CoPtO2 in R-3m, no. 166 by RPBE (remark: not checked against measurements) -> product ρλ of resistivity and mean free path (constant mean free path, along a) 15.2 ×10⁻¹⁶ Ω m², product ρλ of resistivity and mean free path (constant mean free path, along c) 2010 ×10⁻¹⁶ Ω m², product ρλ of resistivity and mean free path (constant mean free path, averaged over directions) 22.7 ×10⁻¹⁶ Ω m²